With rev-vdW-DF2, we obtain for the band of the Mo-O stretch of O bonded to Mo (the lower in wavenumber of 2 such; one mode per cell) at the reacting site after the step O-SiMe3* + MoO2Cl2 → O-MoO2Cl* + SiMe3Cl (earlier: SiMe3(NMe2) binds at O-H and loses NMe2 as HNMe2) on (101)-oriented alpha-cristobalite SiO2 with 4.9 Q3 Si-OH surface sites per nm² (in-plane cell area of 1.6 nm²) (remark: not checked against measurements; the product may have lower forms) an I_IR per cell (E ⊥ surface) of 34 km/mol.
With HSE, we obtain for interstitial O near the a-SiO2/a-InGaZnO4 interface (InGaZnO4 (amorphous), 5.7 Å in from interface 1, first coordination shell 1 In + 1 O + 1 Zn at defect charge +2 vs. 2 Ga + 1 In + 1 Zn at -2) (remark: one site in one model; shallow levels aren't counted; includes a wider rearrangement of the stack; the defect moves or rebonds away from this site; its depth differs with its charge) a stable charge state at the a-InGaZnO4 VBM of 2 e and an equilibrium defect charge in the n-type limit, E_F = E_C of amorphous InGaZnO4 of -2 e.
With HSE06 ΔSCF on r2SCAN geometries, we obtain for the La_{Hf}–Si_{Hf} center in hafnon (hafnium(IV) silicate) (charge -1, atom: O with 2 Si at 1.66 to 1.77 Å and 1 La at 2.50 Å, 1.8 Å from the defect) (remark: such values missed their lab check) an O 1s binding energy shift with respect to the pristine bulk of 0.36 eV.
Calculations on the Ru_{Cd} defect in zinc-blende cadmium(II) telluride [F-43m] (spin magnetic moments of 1 and 2 μB in charge states +1 and 0, respectively, metastable in charge state 0) with HSE yield a configuration-coordinate difference ΔQ between the q = +1 and q = 0 equilibrium geometries of 5.59 amu^½ Å and a ΔR_max between charge states +1 and 0 of 0.22 Å.
With r2SCAN+rVV10, we obtain for the reaction WCl5 → WCl4* + Cl* (dissociative adsorption) on clean palladium (111) surface (A = 1.05 nm² per surface cell) (remark: not checked against measurements; its electronic state is in doubt; r2SCAN+rVV10's magnetism here may be an artefact) an adsorption energy of the reactant before it reacts (negative values mean binding) of -3.61 eV and a reaction energy from separated reactants to product of -3.46 eV.
Calculations on thermal ALD of RuAl on Al-terminated RuAl(100) from RuF5, then AlH3(N(CH3)3) (doses: 10 Pa for 2 s then 100 Pa for 10 s, with 5 s purges) with a mean-field microkinetic model on rev-vdW-DF2 (worse than guessing on published processes) (remark: this model missed its lab check; some by-products' volatility is assumed; saturation is unsure, as dense layers rebuild the surface; no growth of RuAl, with solid AlF3 favoured; that may be false, as this functional puts deposition too far uphill; the co-reactant alone keeps depositing its own metal) yield a net growth per cycle of aluminum at a deposition temperature of 200 °C of 0.00 atoms/nm², a net growth per cycle of ruthenium at a deposition temperature of 200 °C of 0.00 atoms/nm², a net growth per cycle of aluminum at a deposition temperature of 300 °C of -0.023 atoms/nm² and a net growth per cycle of ruthenium at a deposition temperature of 300 °C of 0.00 atoms/nm².
With r²SCAN, we obtain for C-doped InSb (F-43m, 2.3×10²⁰ cm⁻³, 1.56% of Sb sites substituted) (non-SOC calculation, ordered array of charge-neutral dopants, undoped r2SCAN+rVV10 cell parameters) (remark: not checked against measurements) a Fermi level depth below the valence band maximum (undoped host, rigid-band approximation, same hole concentration) of 0.128 eV and a g(E_F) of the undoped host in the rigid-band model at equal hole concentration of 2.7e+21 per eV per cm³.
Calculations on SiCl4* dissociation to SiCl3* + Cl* over Cl-precovered (8.1 nm⁻²), Si-terminated tetragonal MoSi2(112) (in-plane cell area 1.24 nm²) with harmonic transition-state theory on optB88-vdW//rev-vdW-DF2 (remark: the same calculation in rev-vdW-DF2 missed its lab check on clean surfaces' barriers; the layer has a lower arrangement that the search missed; the saddle has no imaginary mode on a rigid slab; the surface itself rearranges; the layer rearranges into a higher form than its reference, and a lower one may exist; may include a further rebuilding of the surface; the saddle is mainly another motion than the bond's breaking; may be too fast, as any rise to the separated fragments isn't counted) yield a decadic logarithm of the reactive sticking coefficient at 300 °C in the absence of blocking by the layer of -21.5.
With r2SCAN+rVV10//rev-vdW-DF2, we obtain for NH2NH* on CO-precovered Rh(111), 9.9 CO nm⁻² (in-plane cell area 1.01 nm²) (remark: the same calculation in rev-vdW-DF2 missed its lab check on clean surfaces; the slab's lower magnetic state isn't used) a formation energy w.r.t. NH3(g) + H2(g) of 0.37 eV and an E_ads − E_ads(clean surface), positive if weaker of -0.05 eV.
Calculations on the reaction O-SnMe3* + H2O → O-SnMe2(OH)* + CH4 (co-reactant's ligand exchange; following O-H* + SnMe4 → O-SnMe3* + CH4; the grafted Sn is bonded to one O of the surface) on hydroxylated rutile SnO2(110) with terminal OH at 4.7 nm⁻² and bridging OH at 4.7 nm⁻² (A = 1.29 nm² per surface cell) with transition-state theory on rev-vdW-DF2//r2SCAN+rVV10 (remark: r2SCAN+rVV10 missed its lab check on barriers; other bonds change too; sensitive to the slab's thickness) yield a base-10 logarithm of the rate constant (s⁻¹) at 300 °C, with the adsorbed state as the initial state of 0.0 and a base-10 logarithm of the rate constant (s⁻¹) at 400 °C, with the adsorbed state as the initial state of 1.8.
With LAK on r2SCAN geometries, we obtain for a Ga atom (bonded to 4 O at 1.85 to 1.91 Å) in gallium zinc oxide (amorphous, 5 Ga per 1 Zn) (pristine structure from quench run 6) (remark: such values missed their lab check; a learned potential made the glass) a quadrupole interaction constant C_Q of the ⁷¹Ga nucleus of -18.0 MHz.
With r²SCAN, we obtain for the H_{i} defect in niobium diboride [P6/mmm] (most favorable position, H 1-fold coordinated by B) (remark: the real crystal is probably full of vacancies, unlike this ideal one) a minimum H-B distance of 1.42 Å and a distance between the H atom and the closest B site of the perfect lattice of 1.36 Å.
With HSE, we obtain for the Ga_{Mg} defect in ordered Mg0.75Cd0.25Te [P-43m] (ordered phase of the alloy) (remark: a charge may not be stable; this method missed its lab check on levels) a ZPL position for hole capture by a center of charge 0 of 2.14 eV, a lattice reorganization energy λ (h⁺ capture, initial q = 0) of 0.44 eV, a mean phonon energy E_ph for capture of a hole by the 0 charge state of 18 meV, a lower bound to the Huang-Rhys S factor for hole capture at a centre in charge state 0 of 24.2, a ΔE_b (classical, nonradiative hole capture, q = 0) of 1.62 eV and a luminescence band maximum for radiative capture of a hole by the defect with charge 0 of 1.69 eV.
Calculations on an O atom (bonded to 1 In and 3 Zn; 3.17 Å from the defect) at interstitial H (charge -1; as a hydroxyl; nearest metals Zn at 2.2 Å, Zn at 2.5 Å, Zn at 2.6 Å, In at 2.8 Å and In at 2.9 Å) in indium zinc oxide (amorphous, 1 In per 2 Zn) with HSE06 on r2SCAN geometries (remark: such values missed their lab check; a learned potential made the glass; it may ionize in a larger cell; metals trap two of the electrons, and in HSE06 such forms are almost never as stable as charge +1) yield a ¹⁷O QCC (C_Q) of 3.86 MHz.
Calculations on a Zn atom (bonded to 4 O; 2.43 Å from the defect) at interstitial H (charge +1; as a hydroxyl; nearest metals Zn at 2.4 Å, In at 2.6 Å, In at 2.8 Å, In at 2.9 Å and In at 3.0 Å) in indium zinc oxide (amorphous, 2 In per 1 Zn) with r²SCAN (remark: such values missed their lab check; a learned potential made the glass; the structure isn't a minimum in HSE06) yield a ⁶⁷Zn quadrupole coupling constant (C_Q) of -18.2 MHz and an EFG asymmetry parameter η of 0.25.
Calculations on dissociation of adsorbed SiHCl3 into SiCl3* and H* on Si-terminated Mo3Si(110) bearing 3.0 CO per nm² (in-plane cell area 1.35 nm²) with optB88-vdW//rev-vdW-DF2 (remark: the same calculation in rev-vdW-DF2 missed its lab check on clean surfaces' barriers; any barrier to entering the layer is left out) yield a TS energy vs. gas-phase reactant of -0.52 eV.
Calculations on CH2CCHC(CH2)O on the Al/Cu-terminated η2-CuAl(001) surface, with a the longest and b the shortest cell axis with RPBE//rev-vdW-DF2 (remark: the same calculation in rev-vdW-DF2 missed its lab check) yield an energy of formation from CH4(g), H2O(g) and H2(g) of 6.34 eV.
With GGA-PBEsol, we obtain for cobalt metal [Fm-3m] (tensile axis ∥ [110], all other σ_ij = 0) (remark: past the first instability in PBEsol) a lowest normal-mode frequency of a small supercell at tensile strain ε = 6.2% (centre-of-mass translations omitted, negative for an unstable mode) of -1.55 THz and a lowest normal-mode frequency of a small supercell at tensile strain ε = 7.5% (centre-of-mass translations omitted, negative for an unstable mode) of -2.55 THz.
With PBEsol on HSE06 geometries, we obtain for a Si dangling bond (backed by two N and one O) with added OH (charge 0; 4.2 Å into the amorphous Si4O5N2 from the interface; nearest its centre are O at 0.5 Å, H at 1.0 Å and Si at 1.3 Å) in a stack of (001)Si/Si4O5N2 structure (remark: atoms' shifts narrowly missed their lab check; one small model of the interface) an initial-state Si 2p binding energy shift due to the defect, for a single atom 3.5 Å from the defect centre of -0.03 eV, an initial-state O 1s binding energy shift due to the defect, for a single atom 3.6 Å from the defect centre of 0.02 eV, an initial-state N 1s binding energy shift due to the defect, for a single atom 3.6 Å from the defect centre of 0.01 eV, an initial-state O 1s binding energy shift due to the defect, for a single atom 3.7 Å from the defect centre of 0.09 eV, an initial-state Si 2p binding energy shift due to the defect, for a single atom 3.7 Å from the defect centre of -0.01 eV and an initial-state Si 2p binding energy shift due to the defect, for a single atom 3.9 Å from the defect centre of 0.03 eV.
With HSE06 on r2SCAN geometries, we obtain for a Zn atom (bonded to 4 O; 2.34 Å from the defect) at an O vacancy with one H 2.3 Å away (charge -1; as H on metal; the missing O was bonded to 1 In and 2 Ga; the metals nearest to the vacant site are Ga at 1.5 Å, Zn at 1.6 Å, Zn at 2.3 Å, Ga at 2.5 Å and Ga at 3.0 Å) in a-InGaZnO4 (remark: such values missed their lab check; a learned potential made the glass; metals trap two of the electrons, and in HSE06 such forms are almost never as stable as charge +1; the sign means little, as η is near 1) a ⁶⁷Zn quadrupole coupling constant (C_Q) of 30.1 MHz.
Calculations on an In atom (bonded to 5 O; to 6 O without the defect; 2.48 Å from the defect) at an O vacancy (charge +2; the missing O was bonded to 4 In; nearest metals In at 2.5 Å, In at 2.5 Å, In at 2.5 Å, In at 2.7 Å and In at 3.5 Å) in a-In2O3 with LAK on r2SCAN geometries (remark: such values missed their lab check, which had only other elements; a learned potential made the glass) yield a ¹¹⁵In NMR quadrupolar coupling parameter C_Q of 238 MHz.
Calculations on an O atom (bonded to 2 Ga and 1 Zn; 3.80 Å from the defect) at interstitial H (charge -1; as a hydroxyl; nearest metals Zn at 2.4 Å, Ga at 2.5 Å, In at 2.6 Å, Zn at 2.7 Å and Zn at 2.7 Å) in amorphous In-Ga-Zn-O (In:Ga:Zn = 1:4:1) with HSE06 on r2SCAN geometries (remark: such values missed their lab check; a learned potential made the glass; it may ionize in a larger cell; metals trap two of the electrons, and in HSE06 such forms are almost never as stable as charge +1) yield a ¹⁷O QCC (C_Q) of 4.68 MHz.
With rev-vdW-DF2, we obtain for an ordered monolayer of the thiol C10H5F17S (R-SH → RS* + ½ H2, R = 1H,1H,2H,2H-perfluorodecyl) on clean NiAl(110) surface (packing density 2.47 molecules/nm², 2 per supercell) (remark: this kind of calculation missed its lab check; such tilts were far too large) a mean chain tilt from the substrate normal of 52.5 °.
Calculations on the N_{O}–N_{O} center in baddeleyite-type hafnium(IV) oxide (3-fold Hf-coordinated O site (mean distance 2.08 Å) and 3-fold Hf-coordinated O site (mean distance 2.08 Å), total magnetic moment 0 μB for q = 0 and 1 μB for q = -1, metastable configuration for q = -1) with DD-r2SCAN (remark: it has rearranged away from the named sites; one charge is never the lowest (negative U); such values missed their lab check) yield a vertical photoionisation energy for electron release from charge state -1 of 2.50 eV.